Compound	Symmetry	Case	Functional	Remark	Result
stibnite Sb2S3	Pnma	sheet, 2 layers	r2SCAN+D3(BJ)	-	average nearest-neighbor distance ⟨dNN⟩ 2.498 angstrom; thickness d from the bottommost to the topmost atom 10.48 angstrom; mean interlayer distance 5.759 angstrom
La3Ir4P4	Immm	Pt substituting for Ir (4-fold site), 1 in 12	SCAN+rVV10	doubtful: it includes the strain energy of another functional's geometry	substitution energy 0.09 eV
Rh2NiInC	P4/mmm	neutral In vacancy, 30-atom cell	r2SCAN meta-GGA	-	mean outward displacement of first-shell atoms from the defect site 0.061 angstrom; max. displacement of host atoms 0.110 angstrom
(110) In2Ge surface	Fm-3m	d_slab = 9.5 Å	GGA-PBEsol	-	work function 4.21 eV
Zr6PtIn	Pm-3	neutral v_Pt, 32-atom supercell	HSE06 hybrid DFT	-	electronic density of states near the Fermi level (within about 0.4 eV) 0.826 states/eV per atom
RbAgI2	I-4m2	(100) surface, 4.5 Å film	HSE06 hybrid DFT	-	surface formation energy 0.11 J m⁻²
Fe3Co4Ni5	P-4m2	neutral v_Fe (next to 6 Co and 6 Ni), 48-atom supercell, referenced to the pure elements	MACE-MPA-0 (machine-learned potential)	-	formation energy E_f 1.93 eV
ordered Mg0.25Zn0.75O	Pmc21	N_O (site 1 of 4), 12.5% N substitution	DFT-LDA	doubtful: the moment doesn't fit the electron count, so bands are partly filled on this k-mesh	cell spin magnetic moment 0.750 Bohr magnetons; maximum site-projected spin moment 0.541 Bohr magnetons
Cs2NaFeH6	P-3m1	(11-20) surface, 9.2 Å film	HSEsol	-	net magnetic moment μ 0.10 μB/atom
WPt5Zn4	P4/mmm	-	PET-OMat-S (machine-learned potential)	-	elastic tensor component C44 79.00 GPa; Poisson's ratio (Voigt–Reuss–Hill average) 0.332; vL (polycrystal) 4.171 km/s; transverse elastic wave velocity in the polycrystal 2.091 km/s; Debye temperature ΘD from the average sound velocity 284.1 K
LaZnAl2Si	I4mm	Hf_La, 1 out of 9	r2SCAN meta-GGA	-	cell length a 4.212 angstrom; lattice constant c 10.74 angstrom; ⟨d⟩ from the doped site to its 16 NNs 3.262 angstrom; relative change in volume per atom -1.783 %
Ga2Al2BAs5	R3m	-	PET-OMat-S (machine-learned potential)	-	bulk elastic modulus 70 GPa
Pt2Al3	P-3m1	Bi substituting for Pt, 1 in 12	HSE06 hybrid DFT	doubtful: it includes the strain energy of another functional's geometry	substitution energy 5.59 eV
K2NaIrCl6	I4/m	neutral v_K, 30-atom supercell	optB88-vdW	-	cell spin magnetic moment 0.993 Bohr magnetons; maximum site-projected spin moment 0.263 Bohr magnetons
CsSr2O6I	R3	-	GGA-PBEsol	-	total (electronic + ionic) dielectric constant 10.4
TiNbMo2	Fm-3m	neutral Mo-on-Ti antisite, 32-atom cell, from the pure elements	GGA-PBEsol	-	formation energy E_f -0.21 eV
Ba3HfTiMnO9	P3m1	-	rMS-RPBEl	-	maximum site-projected spin moment 2.748 Bohr magnetons
(110) MnPd2Sn surface	Fm-3m	d_slab = 4.5 Å	HSE06 hybrid DFT	-	theoretical energy gap 0.00 eV
Bi3InSe6	Cmc21	-	GGA-PBEsol	-	directionally averaged hole effective mass (harmonic mean) 0.407 m0; Hill-averaged shear modulus GH 16.43 GPa; VRH-averaged elastic modulus E 44.06 GPa; Poisson's ratio (Voigt–Reuss–Hill average) 0.341; vL (polycrystal) 3.082 km/s
BaPd2SnSb	P-1	-	HSE06 hybrid DFT	-	electronic density of states near the Fermi level (within about 0.4 eV) 0.420 states/eV per atom
Ni6ZnAl8	R-3	neutral Ni_Al (6-fold site), 60-atom supercell, referenced to the pure elements	r2SCAN+rVV10	-	formation energy E_f 1.89 eV
(110) HfIr2Zn surface	Fm-3m	d_slab = 4.4 Å	optB86b-vdW	doubtful: it includes the strain energy of another functional's geometry	surface formation energy 2.20 J m⁻²
CoNiCu4	Cm	-	GGA-PBEsol	-	ΔEf 0.10 eV per atom
Ag3Sn	Pm-3m	Cd_Ag, 1 out of 24	PET-OMat-S (machine-learned potential)	-	substitution energy 0.10 eV
MnRh2Al3	P4/mmm	(101) surface, 11.2 Å film	GGA-PBEsol	-	average nearest-neighbor distance ⟨dNN⟩ 2.503 angstrom; film thickness (nucleus to nucleus) 10.08 angstrom; shortest interatomic distance 2.447 angstrom
ordered Ga0.875Al0.125N	P3m1	Mg_Ga (site 2 of 7), 3.57% Mg substitution	r2SCAN meta-GGA	-	cell length a 3.175 angstrom; lattice constant c 20.70 angstrom; ⟨d⟩ from the doped site to its 4 NNs 2.026 angstrom; relative change in volume per atom 0.364 %
Li2S	Pnma	(010) surface, 5.6 Å film	HSE06 hybrid DFT	-	IP 5.84 eV
(010) BaInTaO5 surface	C2/c	d_slab = 9.7 Å	HSE06 hybrid DFT	-	average nearest-neighbor distance ⟨dNN⟩ 1.981 angstrom; film thickness (nucleus to nucleus) 8.619 angstrom; shortest interatomic distance 1.803 angstrom
Ca4Pd2Au	R-3m	neutral Au_Pd, 28-atom supercell, referenced to the pure elements	WC	doubtful: it includes the strain energy of another functional's geometry	formation energy E_f -0.25 eV
In2NP	Pmm2	O substituting for N (site 2 of 2), 1 in 6	HSE06 hybrid DFT	-	theoretical energy gap between occupied and unoccupied states 0.000 eV
Rb2O4ICl	C2/m	-	SCAN+rVV10	doubtful: it includes the strain energy of another functional's geometry	mixing enthalpy with respect to Cmcm RbO2Cl and Cmcm RbO2I 19.45 meV/atom
Cs2MoOF5	-	(100)-oriented film, ≈10-Å-thick layer, film plane {110} in the underlying cubic frame	r2SCAN meta-GGA	-	electron affinity χ 3.46 eV